First-principles data

Within ωB97M-V/SMD//B3LYP-D4, the sixth transition state in the aqueous cleavage of the Si-N bond of Si(NHSiH3)2F-NHSiH3 (a cluster model of silicon nitride) by water (helped by H3PO4) (3 further explicit waters, etchant at 1 mol/L, associative path; at this point: Si-O breaks and H transfer) is found to have a Wiberg bond index (WBI) for the Si-N bond to the departing group of 0.43, an IAO charge on the central Si atom of 1.77 e and an IAO atomic charge on the departing N atom of -0.91 e.

the second intermediate in the aqueous cleavage of the Si-N bond of SiH3-NHSiH3 (a cluster model of hydrogen-rich nitride or polysilazane) by F⁻ (3 further explicit waters, etchant at 1 mol/L, associative path; at this point: adduct) was studied in ωB97M-V/SMD//B3LYP-D4, where its Wiberg bond index (WBI) for the Si-N bond to the departing group equals 0.39, its IAO charge on the central Si atom equals 1.03 e, its IAO atomic charge on the departing N atom equals -0.97 e and its Wiberg bond index of the newly formed Si–F bond equals 0.45.

the first intermediate in the aqueous cleavage of the Si-N bond of Si(CH2SiH3)(OH)2-NHSiH3 (a cluster model of SiCN) by water (helped by H3PO4) (3 further explicit waters, etchant at 1 mol/L, associative path; at this point: adduct) was studied in ωB97M-V/SMD//B3LYP-D4, where its Wiberg bond index (WBI) for the Si-N bond to the departing group equals 0.40, its IAO charge on the central Si atom equals 1.74 e and its IAO atomic charge on the departing N atom equals -0.93 e.

Within ωB97M-V/SMD//B3LYP-D4, the fifth transition state in the aqueous cleavage of the Si-N bond of Si(NH2)2F-NHSiH3 (a cluster model of silicon nitride) by H2F3⁻ (3 further explicit waters, etchant at 1 mol/L, associative path; at this point: 2 H transfers) is found to have a Wiberg bond index (WBI) for the Si-N bond to the departing group of 0.56, an IAO charge on the central Si atom of 1.83 e and an IAO atomic charge on the departing N atom of -1.09 e.

the second transition state for H2SO4-assisted hydrolysis of the Si–N bond in the silicon nitride cluster model Si(NHSiH3)3-NH2 in aqueous solution (3 further explicit waters, etchant at 1 mol/L, its parts already together, associative path; at this point: H transfer) was studied in ωB97M-V/SMD//B3LYP-D4, where its Wiberg bond index (WBI) for the Si-N bond to the departing group equals 0.45, its IAO charge on the central Si atom equals 1.71 e and its IAO atomic charge on the departing N atom equals -0.76 e.

transition state 2 of the Si(NH2)2F-NHSiH3 + HF2⁻ reaction in water (Si-N cleavage, silicon nitride cluster model) (6 further explicit waters, etchant at 1 mol/L, associative path; at this point: 2 H transfers) was studied in ωB97M-V/SMD//B3LYP-D4, where its Wiberg bond index (WBI) for the Si-N bond to the departing group equals 0.74, its IAO charge on the central Si atom equals 1.84 e and its IAO atomic charge on the departing N atom equals -1.18 e.

Within ωB97M-V/SMD//B3LYP-D4, the second intermediate in the aqueous cleavage of the Si-N bond of Si(NHSiH3)(OSiH3)(OH)-NHSiH3 (a cluster model of silicon oxynitride) by acid hydrolysis with H3O⁺ (3 further explicit waters, etchant at 1 mol/L, associative path; at this point: adduct) is found to have a Wiberg bond index (WBI) for the Si-N bond to the departing group of 0.39, an IAO charge on the central Si atom of 1.80 e and an IAO atomic charge on the departing N atom of -0.93 e.

Within ωB97M-V/SMD//B3LYP-D4, the second intermediate in the aqueous cleavage of the Si-N bond of Si(NH2)3-NHSi(OH)3 (a cluster model of silicon nitride) by HF2⁻ (3 further explicit waters, etchant at 1 mol/L, associative path; at this point: adduct) is found to have a Wiberg bond index (WBI) for the Si-N bond to the departing group of 0.55, an IAO charge on the central Si atom of 1.78 e, an IAO atomic charge on the departing N atom of -0.98 e and a Wiberg bond index of the newly formed Si–F bond of 0.50.